We ran HSE06 on r2SCAN+rVV10 geometries on silicon-doped HfO$_2$, antipolar orthorhombic phase (Pbca), dopant concentration 6.25% of cation sites (-1% biaxial strain relative to the polar phase's (001) plane, lowest-energy orientation for this phase, one Hf$_{30}$Si$_2$O$_{64}$ SQS cell) (remark: not checked against measurements) and found that its shift of the highest occupied level from its position in the polar Pca2_1 film, using anion alignment is 0.12 eV and its lowest unoccupied level relative to that of the polar Pca21 film, aligned at the anions is -0.41 eV.